Pd7In5 [C2/m], (001) surface, another cut | DFT (r2SCAN) | surface energy σ 0.9 J m-2
TiNi6Zn5 [Cmmm], slab: large | RPBE | adsorption energy of atomic hydrogen at the GGA-RPBE level -0.55 eV | adsorption energy of atomic sulfur at the GGA-RPBE level -1.97 eV | RPBE adsorption energy difference E_ads(H) − E_ads(S) 1.42 eV
Sc6Sb5Te [C2/m] | r²SCAN+rVV10 | equilibrium crystal shape (ECS) elongation 1 | flatness of the Wulff construction 1 | average surface energy γ_avg of the Wulff particle 0.697 J m-2 | 5 nm particle formation energy -1.026 eV per atom | ECS sphericity 0.81
thiogallate-type CdAl2S4 | hybrid DFT (HSE06) | net spin moment 0.0 Bohr magnetons per atom
CrGeTe3 [R-3] | r²SCAN+rVV10 | interlayer sliding barrier 1.89 meV/Å² | sliding energy barrier (higher value if there are two interlayer gaps) 1.89 meV/Å²
Bi2TeO6 [Cmce] | r²SCAN+rVV10 | enthalpy of formation -1.3 eV per atom
Rb2Sn(SeO4)2 [R-3m] | hybrid DFT (HSE06) | calculated bandgap 4.4 eV
BaPdSi3 [I4mm] | DFT (r2SCAN) | bulk modulus K 81 GPa
Y2Ge(10-10) surface [P-62m] | DFT (r2SCAN) (remark: on (10−10), with the saddle 2.57 eV below the gas) | energy barrier for dissociating gaseous N2 on the surface (r²SCAN) 0.00 eV
Sr4CoO6 [R-3c] | DFT (r2SCAN) | theoretical density 5.40 g/cm3 | cohesive energy 5.13 eV per atom
TaMo2Be2 [P4/mbm] | DFT (r2SCAN) | cell volume per atom 13 Å^3/atom
Ag5Au5Zn2(31-3) surface [C2/m] | DFT (r2SCAN) | WF 4.7 eV
Cu24Sn3RuW4S32 [I-42m] | DFT (r2SCAN) | theoretical density 5.24 g/cm3 | energy above the lowest-energy combination of other phases 62 meV/atom | cohesive energy 4.11 eV per atom
CdGeO3 ilmenite [R-3] | DFT (r2SCAN) | r2SCAN electronic dielectric constant 4.27
TbPt4Ag [F-43m] | DFT (r2SCAN) | theoretical density 16.33 g/cm3 | energy above the lowest-energy combination of other phases -51 meV/atom | electronic DOS g(EF) 0.78 per eV per atom
Co2B(211) surface [I4/mcm] | DFT (r2SCAN) | surface energy σ 2.6 J m-2
Sr6Ru3O14 [P3] | DFT (r2SCAN) | cell volume per atom 16 Å^3/atom
BiSb3Te6 [R-3m] | r²SCAN+rVV10 | theoretical density 6.66 g/cm3 | energy above the lowest-energy combination of other phases 0 meV/atom | cohesive energy 2.76 eV per atom
CaZrN2(10-14) surface [R-3m] | DFT (r2SCAN) | ionization potential (IP) 3.4 eV
MgB [R-3m] | DFT (r2SCAN) | modulus of rigidity 65 GPa | Young's modulus 159 GPa
Ca3V5O12 [Ia-3d] | DFT (r2SCAN) | enthalpy of formation -2.9 eV per atom
Sc2In4O9 [P-3c1] | derived from HSE06, and from the study of doping limits (r²SCAN, against HSE06's band edges) | separation of the n-type and p-type Fermi-level pinning energies 3.68 eV
CaAg10Al2 [C2/m] | DFT (r2SCAN) | enthalpy of formation -0.1 eV per atom
HgAu2GeSeS3 [Cm] | hybrid DFT (HSE06) | calculated bandgap 1.3 eV